| Crystal | Symmetry | Case | experiment | Method | Remark | Result |
|---|---|---|---|---|---|---|
| HfSnO₄ | I4₁/amd | - | - | DFT (PBEsol) | - | orientationally averaged electronic relative permittivity ε_r,∞ 4.955; n_∞ (orientational average) 2.226; extraordinary minus ordinary refractive index 0.233 |
| Cs2KInBr4 | P2/m | - | - | HLE16 | - | orientationally averaged electronic relative permittivity ε_r,∞ 2.441; n_∞ (orientational average) 1.562 |
| Tl₂SnCd₂Te₄ | C2/m | - | - | DFT (PBEsol) | doubtful | orientationally averaged electronic relative permittivity ε_r,∞ 16.33; n_∞ (orientational average) 4.041 |
| NaInO2 | I-42d | - | - | r²SCAN+D3(BJ) | doubtful: it relaxed to a cell whose proportions differ from the given one's by over 8% | orientationally averaged electronic relative permittivity ε_r,∞ 3.514; n_∞ (orientational average) 1.875 |
| CsCu₂VS₄ | Ama2 | - | - | DFT (PBEsol) | - | orientationally averaged electronic relative permittivity ε_r,∞ 5.926; n_∞ (orientational average) 2.434 |
| Zn₂SiTe₄ | I4̄2m | - | - | DFT (PBEsol) | - | orientationally averaged electronic relative permittivity ε_r,∞ 9.743; n_∞ (orientational average) 3.121 |
| alpha′-gallium(III) sulfide | Cc | +2.4% biaxial strain in the (001) plane | unstrained Ga2S3 (γ, F-43m): electronic permittivity = 5.8 (298 K, infrared reflectivity) | r²SCAN+D4 | - | orientationally averaged electronic relative permittivity ε_r,∞ 5.321; n_∞ (orientational average) 2.307 |
| CsRbCdZnF6 | F-43m | - | - | DFT (PBEsol) | - | orientationally averaged electronic relative permittivity ε_r,∞ 2.667; n_∞ (orientational average) 1.633; extraordinary minus ordinary refractive index 0.000 |